crystal & symmetry & method & result \\
\hline
half-Heusler ZrNiBi & - & PBEsol with spin–orbit coupling & unscreened plasma energy ħω_pl 4.0 eV; root-mean-square Fermi velocity 0.43 ×10⁶ m/s; Allen–Dynes logarithmically averaged phonon energy 11 meV; root-mean-square phonon energy ħω_2 weighted by electron–phonon coupling 14 meV; product λ⟨ω²⟩ of electron-phonon coupling strength and mean-square phonon energy 110 meV²; energy below which phonons contribute 50% of the EPC constant λ 11 meV \\
Hf4AlAs & I422 & PBEsol with spin–orbit coupling & unscreened plasma energy ħω_pl 2.8 eV; root-mean-square Fermi velocity 0.41 ×10⁶ m/s; Allen–Dynes logarithmically averaged phonon energy 14 meV; root-mean-square phonon energy ħω_2 weighted by electron–phonon coupling 16 meV; product λ⟨ω²⟩ of electron-phonon coupling strength and mean-square phonon energy 58 meV²; energy below which phonons contribute 50% of the EPC constant λ 13 meV \\
O2 Ti3 & #167 & r²SCAN & unscreened plasma energy ħω_pl 1.8 eV; root-mean-square Fermi velocity 0.24 ×10⁶ m/s; Allen–Dynes logarithmically averaged phonon energy 27 meV; root-mean-square phonon energy ħω_2 weighted by electron–phonon coupling 34 meV; product λ⟨ω²⟩ of electron-phonon coupling strength and mean-square phonon energy 260 meV²; energy below which phonons contribute 50% of the EPC constant λ 27 meV \\
Ga3 Zr2 & #43 & r²SCAN & unscreened plasma energy ħω_pl 3.3 eV; root-mean-square Fermi velocity 0.41 ×10⁶ m/s; N_↑(E$_F$) + N_↓(E$_F$) 0.44 per eV per atom; dimensionless electron–phonon coupling (EPC) strength λ 0.36; electron–phonon transport coupling constant λ$_{tr}$ 0.37; λ$_{tr}$-weighted median phonon energy 18 meV \\
Al1 Ni2 Tb2 & #71 & r²SCAN & plasma frequency along the a axis 4.8 eV; plasma frequency along the b axis 2.9 eV; c-axis plasma frequency 3.9 eV \\
In1 Ir1 Ru1 Y2 & #44 & PBEsol with spin–orbit coupling & unscreened plasma energy ħω_pl 2.9 eV; root-mean-square Fermi velocity 0.35 ×10⁶ m/s; N_↑(E$_F$) + N_↓(E$_F$) 0.56 per eV per atom; dimensionless electron–phonon coupling (EPC) strength λ 0.44; electron–phonon transport coupling constant λ$_{tr}$ 0.42; λ$_{tr}$-weighted median phonon energy 13 meV \\
WGe2 & I4/mmm & r²SCAN & unscreened plasma energy ħω_pl 2.8 eV; root-mean-square Fermi velocity 0.52 ×10⁶ m/s; Allen–Dynes logarithmically averaged phonon energy 17 meV; root-mean-square phonon energy ħω_2 weighted by electron–phonon coupling 19 meV; product λ⟨ω²⟩ of electron-phonon coupling strength and mean-square phonon energy 73 meV²; energy below which phonons contribute 50% of the EPC constant λ 16 meV \\
Ga1 Ir4 Mg1 Sc2 & #123 & PBEsol with spin–orbit coupling & unscreened plasma energy ħω_pl 4.6 eV; root-mean-square Fermi velocity 0.62 ×10⁶ m/s; Allen–Dynes logarithmically averaged phonon energy 16 meV; root-mean-square phonon energy ħω_2 weighted by electron–phonon coupling 20 meV; product λ⟨ω²⟩ of electron-phonon coupling strength and mean-square phonon energy 64 meV²; energy below which phonons contribute 50% of the EPC constant λ 14 meV \\